First-principles data

DFT-r2SCAN run on Ag5Sr (F-43m, no. 216), neutral missing silver atom (16-fold site), Ag-rich limit, 24-atom supercell finished: formation enthalpy = 0.56 eV
DFT-r2SCAN run on ZnTiO3 (zinc metatitanate) (Cmc2_1, no. 36) (remark: doubtful) finished: average electron effective mass = 2.23 m0
DFT-PBEsol run on L12 CrPt3(311) surface (Pm-3m, no. 221), slab thickness = 4.7 Å finished: mean nearest-neighbour distance = 2.475 angstrom, film thickness measured between the outermost atomic centers = 3.145 angstrom, shortest nearest-neighbor distance = 2.359 angstrom
DFT-PBEsol run on CoHf2V3 (R-3m, no. 166), neutral missing cobalt atom, simulation box of 24 atoms (remark: doubtful: the average over energy may be far from the value at the Fermi level itself, and can even change the other way) finished: density of electronic states g(E) within roughly 0.4 eV on either side of the Fermi level = 1.229 states/eV per atom
r2SCAN-L run on In2TaTi(110) surface (P4/mmm, no. 123), slab thickness = 6.2 Å finished: work function φ = 4.10 eV
r2SCAN+SOC run on AgLa2Pt3Sn4 (P-4m2, no. 115), germanium substituting for tin (site 2 of 3), substitution level 1/16 finished: density of electronic states g(E) within roughly 0.4 eV on either side of the Fermi level = 0.429 states/eV per atom
DFT-PBEsol run on MoTiV2, (110)-oriented film, ca. 9 Å thick finished: density of electronic states g(E) within roughly 0.2 eV on either side of the Fermi level = 1.635 states/eV per atom
r2SCAN+rVV10 run on CoNi3Cu2 (P4mm), (110) surface, 3.5 Å film finished: magnetic moment per atom = 0.73 μ_B/atom
DFT-PBEsol run on GaLa3O (C2/m, no. 12), neutral missing oxygen atom, 30-atom supercell, referenced to the pure elements finished: formation enthalpy = 5.86 eV
HSE12 run on AcKSeTe(11-20) surface (R3m, no. 160), slab thickness = 4.6 Å finished: calculated minimum vertical band gap = 3.427 eV
DFT-r2SCAN run on Cu2In2PdPtZr2 (P-4m2, no. 115), nickel substituting for copper (site 1 of 2), substitution level 1/8 finished: unit-cell parameter a = 4.595 angstrom, c-axis length = 6.494 angstrom, average distance from the dopant site to its 8 nearest neighbors = 2.790 angstrom, atomic volume change ΔΩ/Ω0 = -0.264 %
PET-OMAD-S (machine-learned potential) run on MgCdZn3Te5 (Cm) finished: min. optical phonon freq. at Γ (imag. as negative) = 37.06 cm⁻¹